Relaxed structures from a DFT study of Nb on Ga's site in GaP (F-43m)

They can include metastable forms and reference structures, such as a clean host or a free molecule. Learned potentials proposed many of the starting structures, and made any amorphous part.

A periodic cell (Ga127NbP128, net moment 2 μB), relaxed in DD-r2SCAN (10.7% exact exchange):
256
Lattice="-10.8878 10.8878 10.8878 10.8878 -10.8878 10.8878 10.8878 10.8878 -10.8878" pbc="T T T"
Ga 10.887 8.142 -8.142
Ga 8.141 10.888 -8.142
P 6.805 6.805 -6.805
P 12.252 6.788 -6.788
P 9.525 9.525 -6.802
P 6.788 12.252 -6.788
Ga 5.444 5.445 -5.444
Ga 10.886 5.434 -5.434
Ga 8.165 8.165 -5.442
Ga 5.433 10.887 -5.434
P 6.807 4.084 -4.084
P 12.249 4.077 -4.077
P 4.084 6.807 -4.084
P 9.526 6.804 -4.081
P 6.803 9.527 -4.081
P 4.077 12.249 -4.077
Ga 5.448 2.724 -2.723
Ga 10.887 2.718 -2.718
Ga 16.329 2.723 -2.722
Ga 2.723 5.448 -2.723
Ga 8.166 5.444 -2.721
Ga 13.608 5.444 -2.721
Ga 5.444 8.167 -2.721
Ga 10.887 8.166 -2.722
Ga 2.718 10.887 -2.718
Ga 8.165 10.888 -2.722
Ga 5.443 13.609 -2.721
Ga 2.722 16.33 -2.722
P 1.411 1.412 -1.412
P 6.805 1.361 -1.361
P 12.249 1.359 -1.359
P 17.689 1.362 -1.362
P 4.099 4.099 -1.364
P 9.526 4.082 -1.36
P 14.969 4.084 -1.361
P 1.36 6.805 -1.361
P 6.81 6.811 -1.361
P 12.248 6.805 -1.361
P 4.082 9.527 -1.36
P 9.528 9.528 -1.361
P 1.359 12.25 -1.359
P 6.805 12.248 -1.361
P 4.083 14.969 -1.361
P 1.362 17.69 -1.362
Nb 0 0 0
Ga 5.444 0 0
Ga 10.887 0 0
Ga 16.331 0 0
Ga 2.745 2.746 0
Ga 8.165 2.722 0
Ga 13.609 2.722 0
Ga -0.001 5.444 0
Ga 10.887 5.444 0
Ga 5.453 5.454 0.002
Ga 2.722 8.166 0
Ga 8.169 8.169 0.001
Ga -0.001 10.888 0
Ga 5.443 10.888 0
Ga 2.722 13.61 0
Ga -0.001 16.331 0
P 1.411 -1.412 1.412
P 6.805 -1.361 1.361
P 12.249 -1.36 1.36
P 17.689 -1.362 1.363
P -1.412 1.412 1.412
P 4.085 1.362 1.363
P 9.526 1.36 1.36
P 14.97 1.361 1.361
P 1.362 4.086 1.363
P 6.806 4.084 1.361
P 12.248 4.082 1.361
P -1.362 6.805 1.361
P 4.083 6.806 1.361
P 9.527 6.805 1.361
P 1.359 9.526 1.36
P 6.805 9.528 1.361
P -1.36 12.25 1.36
P 4.082 12.249 1.361
P 1.36 14.971 1.361
P -1.363 17.69 1.363
Ga 5.448 -2.724 2.724
Ga 10.887 -2.718 2.719
Ga 16.329 -2.723 2.723
Ga 2.746 0 2.746
Ga 8.165 0 2.722
Ga 13.609 0 2.722
Ga 0 2.746 2.746
Ga 5.445 2.723 2.723
Ga 10.888 2.718 2.719
Ga 16.327 2.724 2.724
Ga -2.724 5.448 2.724
Ga 2.722 5.446 2.723
Ga 8.166 5.444 2.721
Ga 13.608 5.444 2.721
Ga -0.001 8.166 2.722
Ga 5.443 8.167 2.721
Ga 10.887 8.166 2.722
Ga -2.719 10.887 2.719
Ga 2.718 10.888 2.719
Ga 8.165 10.888 2.722
Ga -0.001 13.61 2.722
Ga 5.444 13.609 2.721
Ga -2.723 16.33 2.723
Ga 2.723 16.327 2.724
P 6.807 -4.084 4.085
P 12.249 -4.077 4.077
P 4.099 -1.364 4.1
P 9.526 -1.36 4.083
P 14.969 -1.361 4.084
P 1.362 1.362 4.086
P 6.806 1.361 4.084
P 12.248 1.36 4.083
P -1.365 4.099 4.1
P 4.082 4.083 4.083
P 9.526 4.077 4.077
P 14.968 4.084 4.085
P -4.085 6.807 4.085
P 1.36 6.806 4.084
P 6.803 6.803 4.081
P 12.248 6.804 4.082
P -1.361 9.527 4.083
P 4.077 9.526 4.077
P 9.526 9.527 4.083
P -4.078 12.249 4.077
P 1.36 12.249 4.083
P 6.803 12.249 4.082
P -1.362 14.969 4.084
P 4.084 14.968 4.085
Ga 5.444 -5.445 5.445
Ga 10.886 -5.434 5.434
Ga 2.723 -2.724 5.449
Ga 8.166 -2.721 5.445
Ga 13.608 -2.721 5.444
Ga -0.001 0 5.444
Ga 10.887 0 5.444
Ga -2.724 2.724 5.449
Ga 2.722 2.723 5.446
Ga 8.166 2.721 5.444
Ga 13.608 2.721 5.444
Ga -5.445 5.445 5.445
Ga 5.443 5.443 5.443
Ga 10.889 5.434 5.434
Ga -2.722 8.167 5.445
Ga 2.72 8.167 5.444
Ga 8.164 8.164 5.44
Ga -5.435 10.887 5.434
Ga -0.001 10.888 5.444
Ga 5.433 10.889 5.434
Ga -2.721 13.609 5.444
Ga 2.72 13.609 5.444
Ga 5.453 0.001 5.454
Ga 0.001 5.454 5.454
P 6.805 -6.805 6.805
P 12.252 -6.789 6.789
P 4.084 -4.084 6.808
P 9.526 -4.082 6.804
P 1.36 -1.361 6.805
P 6.81 -1.361 6.811
P 12.248 -1.361 6.806
P -1.362 1.361 6.805
P 4.083 1.361 6.807
P 9.527 1.361 6.806
P -4.085 4.084 6.808
P 1.36 4.084 6.806
P 6.803 4.08 6.804
P 12.248 4.082 6.804
P -6.806 6.805 6.805
P -1.362 6.811 6.811
P 4.08 6.803 6.804
P 9.523 6.788 6.789
P -4.082 9.527 6.804
P 1.36 9.528 6.806
P 6.788 9.523 6.789
P -1.362 12.248 6.806
P 4.081 12.249 6.804
P -6.789 12.252 6.789
Ga 10.887 -8.142 8.142
Ga 10.887 8.142 8.142
Ga -8.142 10.888 8.142
Ga 8.141 10.888 8.142
Ga 8.165 -5.442 8.166
Ga 5.444 -2.721 8.167
Ga 10.887 -2.722 8.166
Ga 2.722 0 8.166
Ga 8.169 0 8.17
Ga -0.001 2.722 8.166
Ga 5.443 2.721 8.167
Ga 10.887 2.722 8.166
Ga -2.722 5.444 8.167
Ga 2.72 5.444 8.167
Ga 8.164 5.439 8.164
Ga -5.443 8.165 8.166
Ga 0 8.169 8.17
Ga 5.439 8.164 8.164
Ga -2.723 10.888 8.166
Ga 2.722 10.888 8.166
P 9.525 -6.802 9.526
P 6.803 -4.082 9.527
P 4.082 -1.36 9.527
P 9.528 -1.362 9.529
P 1.359 1.36 9.526
P 6.805 1.361 9.528
P -1.361 4.082 9.527
P 4.077 4.077 9.527
P 9.526 4.083 9.527
P -4.082 6.804 9.527
P 1.36 6.805 9.528
P 6.788 6.788 9.524
P -6.803 9.525 9.526
P -1.362 9.528 9.529
P 4.082 9.527 9.527
P 9.476 9.476 9.476
Ga 8.141 -8.142 10.888
Ga 5.433 -5.434 10.887
Ga 2.718 -2.718 10.888
Ga 8.165 -2.722 10.888
Ga -0.001 0 10.888
Ga 5.443 0 10.888
Ga -2.719 2.719 10.888
Ga 2.718 2.718 10.889
Ga 8.165 2.722 10.888
Ga -5.435 5.434 10.887
Ga -0.001 5.444 10.888
Ga 5.433 5.434 10.889
Ga -8.143 8.142 10.888
Ga 8.141 8.142 10.888
Ga -2.723 8.166 10.888
Ga 2.722 8.166 10.888
P 4.077 -4.077 12.249
P 1.359 -1.36 12.25
P 6.805 -1.361 12.248
P -1.36 1.36 12.25
P 4.082 1.36 12.249
P -4.078 4.077 12.249
P 1.36 4.082 12.249
P 6.803 4.082 12.249
P -1.362 6.805 12.248
P 4.081 6.804 12.249
P 6.788 -6.788 12.253
P -6.789 6.789 12.253
Ga 5.443 -2.721 13.609
Ga 2.721 0 13.61
Ga -0.001 2.722 13.61
Ga 5.444 2.721 13.609
Ga -2.721 5.444 13.609
Ga 2.72 5.444 13.609
P 4.083 -1.361 14.97
P 1.36 1.361 14.971
P -1.362 4.084 14.97
P 4.084 4.084 14.969
Ga 2.722 -2.723 16.33
Ga -0.001 0 16.332
Ga -2.723 2.723 16.33
Ga 2.723 2.724 16.328
P 1.362 -1.362 17.69
P -1.363 1.362 17.69

A periodic cell (Ga127NbP128, charge -1, net moment 1 μB), relaxed in DD-r2SCAN (10.7% exact exchange):
256
Lattice="-10.8878 10.8878 10.8878 10.8878 -10.8878 10.8878 10.8878 10.8878 -10.8878" pbc="T T T"
Ga 10.91 8.154 -8.145
Ga 8.155 10.909 -8.146
P 6.807 6.808 -6.805
P 12.251 6.786 -6.777
P 9.526 9.526 -6.801
P 6.786 12.252 -6.778
Ga 5.447 5.447 -5.447
Ga 10.89 5.433 -5.429
Ga 8.17 8.17 -5.446
Ga 5.433 10.89 -5.429
P 6.806 4.084 -4.084
P 12.249 4.073 -4.072
P 4.084 6.807 -4.084
P 9.525 6.803 -4.08
P 6.803 9.526 -4.08
P 4.073 12.25 -4.073
Ga 10.888 2.715 -2.716
Ga 8.166 5.444 -2.721
Ga 13.612 5.439 -2.717
Ga 5.443 8.167 -2.721
Ga 10.888 8.165 -2.722
Ga 2.715 10.888 -2.716
Ga 8.164 10.889 -2.723
Ga 5.439 13.612 -2.717
P 1.397 1.398 -1.393
P 6.799 1.36 -1.362
P 12.251 1.357 -1.358
P 4.092 4.093 -1.363
P 9.525 4.08 -1.359
P 14.973 4.08 -1.36
P 6.808 6.808 -1.36
P 12.248 6.803 -1.36
P 4.079 9.525 -1.359
P 9.527 9.528 -1.361
P 6.803 12.249 -1.36
P 1.357 12.251 -1.358
P 4.079 14.974 -1.36
Nb -0.001 0 0
Ga 5.431 0 0
Ga 10.887 0 0
Ga 16.343 0 0
Ga 2.73 2.731 -0.003
Ga 8.16 2.719 -0.001
Ga 13.614 2.719 0.002
Ga -0.001 5.432 0
Ga 5.447 5.448 -0.002
Ga 10.887 5.441 0
Ga 2.719 8.161 -0.001
Ga 8.167 8.168 0
Ga -0.001 10.888 0
Ga 5.441 10.888 0
Ga 2.719 13.615 0.002
Ga -0.001 16.344 0
P 6.799 -1.36 1.362
P 12.251 -1.358 1.358
P 17.698 -1.358 1.366
P 4.076 1.357 1.366
P 9.523 1.357 1.358
P 14.976 1.36 1.362
P 1.357 4.077 1.366
P 6.801 4.08 1.361
P 12.25 4.08 1.36
P -1.36 6.8 1.362
P 4.079 6.802 1.361
P 9.526 6.803 1.361
P 1.357 9.524 1.359
P 6.803 9.527 1.361
P 4.079 12.25 1.36
P -1.358 12.251 1.359
P 1.359 14.976 1.362
P -1.358 17.698 1.366
Ga 5.441 -2.723 2.727
Ga 10.888 -2.715 2.716
Ga 16.338 -2.714 2.719
Ga 2.732 -0.022 2.742
Ga 8.161 -0.001 2.722
Ga 13.614 0.001 2.722
Ga -0.023 2.733 2.742
Ga 5.436 2.714 2.719
Ga 10.887 2.715 2.716
Ga 16.333 2.722 2.727
Ga -2.723 5.442 2.728
Ga 2.714 5.437 2.719
Ga 8.163 5.439 2.718
Ga 13.608 5.444 2.722
Ga -0.002 8.162 2.723
Ga 5.439 8.163 2.718
Ga 10.886 8.165 2.723
Ga -2.716 10.888 2.716
Ga 2.715 10.887 2.716
Ga 8.164 10.887 2.723
Ga 0 13.614 2.723
Ga 5.443 13.609 2.722
Ga -2.715 16.339 2.719
Ga 2.722 16.333 2.728
P 6.806 -4.084 4.085
P 12.249 -4.073 4.073
P 4.1 -1.364 4.11
P 9.525 -1.36 4.082
P 14.971 -1.36 4.086
P 1.361 1.362 4.087
P 6.803 1.36 4.086
P 12.249 1.36 4.082
P -1.365 4.102 4.11
P 4.079 4.08 4.082
P 9.525 4.073 4.073
P 14.969 4.084 4.085
P -4.085 6.807 4.085
P 1.36 6.804 4.086
P 6.8 6.8 4.076
P 12.249 6.803 4.08
P -1.361 9.526 4.082
P 4.073 9.526 4.073
P 9.526 9.527 4.081
P -4.074 12.25 4.073
P 1.359 12.249 4.082
P 6.803 12.25 4.08
P -1.361 14.971 4.086
P 4.084 14.969 4.085
Ga 5.447 -5.447 5.448
Ga 8.167 -2.723 5.446
Ga 13.61 -2.72 5.443
Ga -0.001 0 5.44
Ga 10.887 0 5.444
Ga 2.716 2.717 5.442
Ga 8.164 2.72 5.443
Ga 13.607 2.723 5.446
Ga -5.448 5.447 5.448
Ga 5.44 5.44 5.441
Ga 10.885 5.433 5.43
Ga -2.724 8.168 5.446
Ga 2.72 8.165 5.443
Ga 8.161 8.161 5.435
Ga -0.001 10.888 5.444
Ga 5.433 10.885 5.43
Ga -2.721 13.611 5.443
Ga 2.722 13.608 5.446
Ga 2.726 -2.727 5.453
Ga 5.454 -0.003 5.458
Ga -2.727 2.727 5.453
Ga -0.003 5.455 5.459
P 6.807 -6.808 6.806
P 4.087 -4.088 6.812
P 9.527 -4.084 6.803
P 1.36 -1.361 6.807
P 6.814 -1.362 6.815
P 12.247 -1.362 6.806
P -1.362 1.361 6.807
P 4.084 1.362 6.808
P 9.527 1.362 6.806
P -4.088 4.087 6.812
P 1.361 4.085 6.808
P 6.803 4.081 6.803
P 12.247 4.084 6.803
P -1.363 6.815 6.815
P 4.081 6.804 6.804
P 9.523 6.786 6.778
P -4.085 9.528 6.803
P 1.361 9.528 6.806
P 6.786 9.524 6.778
P -1.362 12.248 6.806
P 4.083 12.248 6.803
Ga 10.865 8.154 8.146
Ga 8.155 10.866 8.146
Ga 8.173 -5.451 8.169
Ga 13.61 -5.446 8.161
Ga 5.448 -2.725 8.17
Ga 10.888 -2.726 8.166
Ga 2.722 -0.001 8.165
Ga 8.172 -0.001 8.172
Ga -0.001 2.723 8.165
Ga 5.443 2.721 8.167
Ga 10.886 2.726 8.166
Ga -2.725 5.449 8.17
Ga 2.721 5.444 8.167
Ga 8.165 5.446 8.161
Ga 13.602 5.451 8.169
Ga -5.452 8.173 8.169
Ga -0.001 8.172 8.172
Ga 5.446 8.165 8.161
Ga -2.727 10.889 8.166
Ga 2.726 10.887 8.166
Ga -5.447 13.61 8.161
Ga 5.45 13.602 8.169
P 9.53 -6.81 9.523
P 6.807 -4.086 9.528
P 12.247 -4.088 9.526
P 4.084 -1.361 9.528
P 9.53 -1.364 9.53
P 1.359 1.36 9.527
P 6.807 1.362 9.529
P -1.362 4.084 9.528
P 4.079 4.079 9.528
P 9.528 4.088 9.526
P -4.087 6.808 9.528
P 1.362 6.808 9.529
P 6.794 6.794 9.525
P 12.245 6.81 9.523
P -6.811 9.53 9.523
P -1.364 9.53 9.53
P 4.088 9.528 9.526
P 9.489 9.49 9.495
P 6.81 12.245 9.523
Ga 8.156 -8.156 10.892
Ga 5.439 -5.44 10.89
Ga 2.719 -2.72 10.888
Ga 8.168 -2.727 10.89
Ga -0.001 0 10.888
Ga 5.446 0 10.888
Ga -2.72 2.72 10.888
Ga 2.719 2.72 10.888
Ga 8.168 2.727 10.886
Ga -5.441 5.44 10.89
Ga -0.001 5.446 10.888
Ga 5.439 5.44 10.886
Ga -8.158 8.156 10.892
Ga -2.728 8.168 10.89
Ga 2.727 8.169 10.886
Ga 8.156 8.156 10.884
P 4.079 -4.079 12.248
P 1.359 -1.36 12.249
P 6.807 -1.362 12.248
P -1.361 1.36 12.249
P 4.084 1.361 12.249
P -4.08 4.079 12.248
P 1.36 4.084 12.249
P 6.807 4.086 12.248
P -1.363 6.808 12.248
P 4.086 6.808 12.248
P 9.489 -9.49 12.281
P 6.794 -6.795 12.251
P -6.796 6.794 12.251
P -9.49 9.49 12.281
Ga 5.443 -2.721 13.61
Ga 2.722 0.001 13.611
Ga 0 2.723 13.611
Ga 5.448 2.724 13.606
Ga -2.722 5.444 13.61
Ga 2.724 5.448 13.606
P 4.084 -1.362 14.968
P 1.361 1.361 14.969
P -1.363 4.085 14.968
P 4.087 4.087 14.964
Ga 2.716 -2.717 16.334
Ga -0.001 0 16.336
Ga 5.454 0.002 16.318
Ga -2.718 2.717 16.334
Ga 2.726 2.727 16.323
Ga 0.002 5.455 16.317
P 4.08 -4.08 17.694
P 1.361 -1.362 17.689
P -1.362 1.362 17.689
P 4.1 1.364 17.666
P 1.364 4.102 17.666
Ga 2.732 0.021 19.034
Ga 0.022 2.733 19.034

A periodic cell (Ga127NbP128, charge +1, net moment 1 μB), relaxed in r2SCAN:
256
Lattice="-10.9039 10.9039 10.9039 10.9039 -10.9039 10.9039 10.9039 10.9039 -10.9039" pbc="T T T"
Ga 10.881 8.144 -8.136
Ga 8.142 10.882 -8.135
P 6.812 6.813 -6.812
P 12.269 6.803 -6.796
P 9.535 9.536 -6.795
P 6.802 12.271 -6.795
Ga 5.448 5.449 -5.45
Ga 10.897 5.442 -5.439
Ga 8.168 8.169 -5.437
Ga 5.441 10.898 -5.438
P 6.813 4.088 -4.088
P 12.266 4.085 -4.084
P 4.087 6.814 -4.088
P 9.538 6.811 -4.081
P 6.81 9.539 -4.081
P 4.084 12.267 -4.083
Ga 10.902 2.723 -2.723
Ga 16.347 2.732 -2.732
Ga 8.175 5.448 -2.721
Ga 13.627 5.452 -2.724
Ga 5.446 8.176 -2.721
Ga 10.901 8.176 -2.72
Ga 2.722 10.903 -2.723
Ga 8.175 10.902 -2.72
Ga 5.451 13.628 -2.724
Ga 2.731 16.348 -2.732
P 6.816 1.362 -1.364
P 12.266 1.362 -1.362
P 4.088 4.089 -1.369
P 9.54 4.087 -1.361
P 14.99 4.088 -1.362
P 6.811 6.812 -1.362
P 12.266 6.814 -1.361
P 4.086 9.541 -1.361
P 9.539 9.54 -1.36
P 1.36 12.267 -1.362
P 6.812 12.267 -1.361
P 4.087 14.992 -1.362
Nb -0.001 0 0
Ga 5.461 0 0
Ga 10.903 0 0
Ga 16.344 0 0
Ga 2.748 2.749 0.027
Ga 8.179 2.725 0.001
Ga 13.627 2.725 -0.001
Ga -0.001 5.462 0
Ga 5.452 5.453 0.005
Ga 10.903 5.45 0
Ga 2.724 8.18 0.001
Ga 8.175 8.176 0.001
Ga -0.001 10.904 0
Ga 5.449 10.904 0
Ga 2.724 13.628 -0.001
Ga -0.001 16.346 0
P 1.388 -1.388 1.421
P 6.816 -1.362 1.365
P 12.266 -1.362 1.363
P 17.709 -1.362 1.367
P -1.39 1.388 1.421
P 4.097 1.362 1.367
P 9.54 1.362 1.363
P 14.99 1.362 1.365
P 1.361 4.098 1.367
P 6.815 4.088 1.363
P 12.266 4.087 1.362
P -1.363 6.817 1.365
P 4.087 6.816 1.363
P 9.54 6.814 1.361
P 1.36 9.541 1.363
P 6.812 9.541 1.361
P -1.363 12.267 1.363
P 4.086 12.267 1.362
P 1.361 14.991 1.365
P -1.363 17.71 1.367
Ga 5.455 -2.722 2.729
Ga 10.902 -2.723 2.724
Ga 16.347 -2.732 2.733
Ga 8.179 0.001 2.728
Ga 13.626 -0.002 2.728
Ga 5.459 2.732 2.733
Ga 10.904 2.723 2.724
Ga 16.35 2.721 2.729
Ga 13.631 5.448 2.721
Ga -2.723 5.456 2.728
Ga 2.731 5.46 2.733
Ga 8.179 5.452 2.724
Ga 0 8.18 2.728
Ga 5.451 8.18 2.724
Ga 10.904 8.176 2.721
Ga -2.724 10.903 2.723
Ga 2.722 10.905 2.724
Ga 8.175 10.906 2.721
Ga -0.003 13.627 2.728
Ga 5.446 13.632 2.721
Ga -2.733 16.348 2.733
Ga 2.72 16.352 2.729
Ga 2.76 0.021 2.768
Ga 0.02 2.76 2.768
P 6.813 -4.088 4.089
P 12.266 -4.085 4.084
P 4.1 -1.367 4.108
P 9.54 -1.362 4.089
P 14.99 -1.363 4.092
P 1.366 1.367 4.108
P 6.816 1.363 4.092
P 12.265 1.362 4.089
P -1.368 4.101 4.108
P 4.089 4.091 4.092
P 9.539 4.085 4.084
P 14.992 4.088 4.089
P -4.089 6.814 4.089
P 1.362 6.817 4.092
P 6.813 6.814 4.085
P 12.267 6.811 4.082
P -1.364 9.541 4.089
P 4.083 9.54 4.084
P 9.54 9.541 4.081
P -4.086 12.267 4.084
P 1.361 12.266 4.089
P 6.81 12.268 4.082
P -1.364 14.991 4.092
P 4.087 14.994 4.089
Ga 10.909 5.442 5.439
Ga 8.177 8.178 5.439
Ga 5.441 10.91 5.439
Ga 5.448 -5.449 5.45
Ga 2.725 -2.726 5.465
Ga 8.176 -2.723 5.451
Ga 13.626 -2.727 5.454
Ga -0.001 0 5.468
Ga 5.461 0.006 5.466
Ga 10.903 0 5.452
Ga -2.727 2.726 5.465
Ga 2.734 2.735 5.467
Ga 8.18 2.727 5.454
Ga 13.629 2.723 5.451
Ga -5.45 5.449 5.45
Ga 0.005 5.462 5.465
Ga 5.453 5.455 5.454
Ga -2.724 8.177 5.451
Ga 2.726 8.181 5.454
Ga -0.001 10.904 5.452
Ga -2.728 13.627 5.454
Ga 2.722 13.631 5.451
P 6.812 -6.813 6.812
P 4.089 -4.09 6.819
P 9.54 -4.087 6.813
P 1.362 -1.363 6.823
P 6.818 -1.364 6.821
P 12.265 -1.363 6.815
P -1.364 1.363 6.823
P 4.091 1.365 6.823
P 9.54 1.363 6.815
P -4.091 4.09 6.819
P 1.363 4.093 6.823
P 6.815 4.09 6.815
P 12.266 4.087 6.813
P -6.814 6.813 6.812
P -1.365 6.819 6.82
P 4.089 6.816 6.815
P 9.536 6.803 6.796
P -4.088 9.541 6.812
P 1.361 9.541 6.815
P 6.802 9.537 6.796
P -1.364 12.266 6.815
P 4.086 12.267 6.812
Ga 10.924 8.144 8.136
Ga 8.142 10.925 8.136
Ga 8.171 -5.444 8.172
Ga 13.624 -5.448 8.176
Ga 5.45 -2.724 8.18
Ga 10.901 -2.724 8.176
Ga 2.727 0.002 8.184
Ga 8.18 0.001 8.181
Ga 0 2.728 8.184
Ga 5.455 2.728 8.183
Ga 10.904 2.724 8.176
Ga 8.181 5.448 8.176
Ga -2.725 5.451 8.18
Ga 2.727 5.456 8.183
Ga -5.445 8.172 8.171
Ga 0 8.181 8.181
Ga 5.446 8.182 8.176
Ga -2.725 10.902 8.176
Ga 2.722 10.905 8.176
Ga -5.449 13.625 8.176
P 9.541 -6.806 9.538
P 6.814 -4.088 9.542
P 12.265 -4.087 9.54
P 4.089 -1.363 9.543
P 9.541 -1.363 9.542
P 1.363 1.364 9.544
P 6.816 1.363 9.543
P -1.364 4.09 9.543
P 4.09 4.092 9.542
P 9.54 4.087 9.54
P -4.089 6.815 9.542
P 1.362 6.817 9.543
P 6.814 6.815 9.535
P 12.264 6.806 9.538
P -6.807 9.542 9.538
P -1.364 9.542 9.542
P 4.086 9.542 9.54
P 9.513 9.515 9.483
P 6.805 12.266 9.538
Ga 8.153 -8.155 10.877
Ga 5.45 -5.451 10.899
Ga 2.726 -2.728 10.903
Ga 8.178 -2.724 10.903
Ga -0.001 0 10.904
Ga 5.453 0 10.904
Ga -2.729 2.727 10.903
Ga 2.726 2.727 10.905
Ga 8.178 2.724 10.905
Ga -5.452 5.451 10.899
Ga -0.001 5.454 10.904
Ga 5.45 5.451 10.909
Ga -8.156 8.155 10.877
Ga -2.725 8.179 10.903
Ga 2.723 8.179 10.905
Ga 8.153 8.155 10.931
P 6.814 -6.815 12.274
P 4.09 -4.092 12.266
P 1.363 -1.364 12.265
P 6.816 -1.363 12.266
P -1.365 1.364 12.265
P 4.089 1.363 12.265
P -4.093 4.092 12.266
P 1.362 4.09 12.265
P 6.814 4.088 12.266
P -6.816 6.815 12.274
P -1.364 6.817 12.266
P 4.086 6.815 12.266
Ga 5.455 -2.728 13.625
Ga 2.727 -0.002 13.624
Ga -0.003 2.728 13.624
Ga 5.45 2.724 13.628
Ga -2.729 5.456 13.625
Ga 2.723 5.452 13.628
P 4.091 -1.365 14.986
P 1.362 1.363 14.985
P -1.366 4.093 14.986
P 4.089 4.09 14.989
Ga 2.734 -2.735 16.341
Ga -0.001 0 16.341
Ga 5.461 -0.006 16.343
Ga -2.736 2.735 16.341
Ga 2.725 2.725 16.343
Ga -0.007 5.462 16.343
P 1.366 -1.367 17.7
P -1.369 1.367 17.7
P 4.1 1.367 17.7
P 1.366 4.1 17.7
Ga 2.759 -0.021 19.04
Ga -0.023 2.76 19.04
P 1.388 1.389 20.387
